a (001) superlattice of rutile TiO2 and SnO2, 1 and 3 cation planes in turn, stress-free, space group Cmmm / LDA (remark: not checked against measurements) / calculated VBM–CBM gap: 1.9 eV
5-layer stack of WSe2 in AbA BcB CaC AcA CbC stacking, registry given bottom first, anions in caps / LDA (remark: not checked against measurements) / calculated VBM–CBM gap: 0.9 eV
Pca2_1 ZrO₂:(Gd,Ge) with 12.5% Gd and 6.25% Ge on the cation sublattice and 3.12% charge-compensating V_O on the O sublattice, fully relaxed, single Zr₂₆Gd₄Ge₂O₆₂ SQS / LDA (remark: not checked against measurements; the polar phase is strongly distorted; 4f levels left out) / calculated VBM–CBM gap (counting any defect levels): 3.7 eV
cation-codoped polar orthorhombic HfO₂ containing Lu (3.12% of cation sites) and Nb (3.12% of cation sites), stress-free, single Hf₃₀LuNbO₆₄ special quasirandom structure, lowest-barrier path found without constraints for polarization reversal in 32 formula units / HSE06 on r2SCAN+rVV10 geometries / calculated VBM–CBM gap (at the transition state): 4.7 eV
non-polar orthorhombic (Pbcn) HfO2 with Mg on 3.12% of the cation sites and compensating vacancies on 1.56% of the O sites, clamped to the polar phase's (001) plane at 0% biaxial strain, in its own lowest orientation, one quasi-random Hf31MgO63 cell / HSE06 on r2SCAN+rVV10 geometries (remark: not checked against measurements) / calculated VBM–CBM gap (counting any defect levels): 5.6 eV
In-doped polar orthorhombic Hf₀.₅Zr₀.₅O₂ (Pca2₁) with In on 18.8% of cation sites and charge-compensating vacancies on 4.69% of O sites, fully relaxed, single Hf₁₃Zr₁₃In₆O₆₁ SQS / HSE06 on r2SCAN+rVV10 geometries (remark: not checked against measurements; the polar phase is strongly distorted; a more distorted form of the stress-free polar phase is lower) / calculated VBM–CBM gap (counting any defect levels): 4.7 eV
Ca-doped polar orthorhombic ZrO₂ (Pca2₁) with Ca on 3.12% of cation sites and charge-compensating vacancies on 1.56% of O sites, (111) thin film, 0% epitaxial strain, one Zr₃₁CaO₆₃ SQS supercell, lowest unconstrained path found for ferroelectric switching of 32 f.u. / HSE06 on r2SCAN+rVV10 geometries / calculated VBM–CBM gap (at the transition state): 5.5 eV
coherent rutile TiO₂/HfO₂ multilayer with periodic (100) stacking, alternating blocks of 5 and 1 cation layers, unstressed cell, SG P2 / HSE06 on r2SCAN+rVV10 geometries (remark: not checked against measurements; the rutile cell can't hold a distortion that may lower it) / calculated VBM–CBM gap: 3.5 eV
polar orthorhombic (Pca21) HfO2, clamped to the polar phase's (001) plane at +2% biaxial strain, in its own lowest orientation / HSE06 on r2SCAN+rVV10 geometries (remark: not checked against measurements) / calculated VBM–CBM gap: 6.1 eV
Ca-doped polar orthorhombic Hf₀.₅Zr₀.₅O₂ (Pca2₁) with Ca on 3.12% of cation sites and charge-compensating vacancies on 1.56% of O sites, (001) epitaxial film, -3% biaxial strain, alloy modeled by one Zr₁₆Hf₁₅CaO₆₃ SQS / r2SCAN (remark: not checked against measurements) / calculated VBM–CBM gap (counting any defect levels): 4.1 eV
tetragonal (P42/nmc) Hf0.5Zr0.5O2 with Y on 6.25% of the cation sites, compensating vacancies on 1.56% of the O sites and uncompensated vacancies on 3.12% of the O sites, stress-free, one quasi-random Hf15Zr15Y2O61 cell / HSE06 (remark: not checked against measurements) / calculated VBM–CBM gap (counting any defect levels): 1.9 eV
α-In₂Se₃-type In₂S₃ monolayer, biaxial strain: -4%, starting geometry for relaxation: polar, metal coordination: 4 (bottom), 6 (top) / LDA (remark: not checked against measurements; another form is lower than the polar one) / calculated VBM–CBM gap: 1.1 eV